Formula; Case; Method; Remark; Reaction energy per molecule relative to the uncoated surface and gas-phase molecules (negative = favorable) [eV]; Monolayer formation energy per unit area from the uncoated surface and the gas (negative if favourable) [eV/nm²]
(110) face of bare copper; ordered monolayer of the amine C6H7N (R-NH2 → RNH2*, R = phenyl), molecules packed at 3.19 per nm², 2 to a cell; rev-vdW-DF2; "not checked against measurements; a thicker slab binds a little more weakly"; -1.06; -3.4